formula; symmetry; method; B_0 [GPa]
Cr2Mo6ZrHf3; R3m, no. 160; PBEsol; 207
VSc2C2; C2/c, no. 15; MACE-MPA-0 (machine-learned potential); 136